Calculated properties

MgZn3Te4 (space group P3m1), (11-20) surface, 6.5 Å film by r²SCAN+rVV10 (remark: doubtful: it includes the strain energy of another functional's geometry) → E<sub>surf</sub> 0.40 J m⁻²
monoclinic CaNi<sub>2</sub>In<sub>2</sub> (010) (space group C2/m), 7.9 Å film by HSE12s → work function 3.74 eV
Cd2SSe (space group P-1), neutral S vacancy (site 1 of 2), 36-atom cell, from the pure elements by DFT (PBEsol) (remark: doubtful) → defect formation enthalpy ΔH<sub>f</sub> 1.72 eV
hexagonal La<sub>2</sub>PdNiSb<sub>2</sub> (11-20) (space group P-6m2), 4.5 Å film by DFT (PBEsol) → IP 3.95 eV